We ran r2SCAN on Y2Rh4Cu2B (I4/mmm) and found that its mean interband ε″ (800–2500 nm) is 20. When YbAl2 (Fd-3m) is calculated with r2SCAN, the ratio of absorption cross-section to particle volume for a small sphere suspended in water at wavelengths of 400 to 700 nm is 13 μm²/μm³ and the ratio of absorption cross-section to particle volume for a small sphere suspended in water at wavelengths of 700 to 1350 nm is 5.3 μm²/μm³. We ran r2SCAN on Sc2Ir5AlSi2 (P4/mbm) and found that its mean interband ε″ (800–2500 nm) is 22. We ran r2SCAN on Sc2RuIn (P4/mmm) and found that its shear modulus G is 54.9 GPa, its Young's modulus of elasticity is 139 GPa, its ν is 0.27, its mass per unit volume is 6.57 g cm⁻³, its bulk modulus B is 97.7 GPa and its A^U is 0.96.